## the gas-phase reaction MoCp2H2 → MoCp2H + H
PBE0-D3(BJ) results
Mo-H distance to the leaving ligand in the reactant: 1.675 Å
total Wiberg-Mayer bond order to the leaving ligand: 0.76
relaxed force constant of the bond that breaks: 215 N/m
Bader charge on the leaving ligand in the reactant: -0.26 e
electronic dissociation energy to unrelaxed fragments: 296 kJ/mol

## gas-phase reaction Mo(iPrCp)2H2 → Mo(iPrCp)2H + H
PBE0-D3(BJ) results
Mo-H distance to the leaving ligand in the reactant: 1.675 Å
total Wiberg-Mayer bond order to the leaving ligand: 0.76
relaxed force constant of the bond that breaks: 213 N/m
Bader charge on the leaving ligand in the reactant: -0.26 e
electronic dissociation energy to unrelaxed fragments: 297 kJ/mol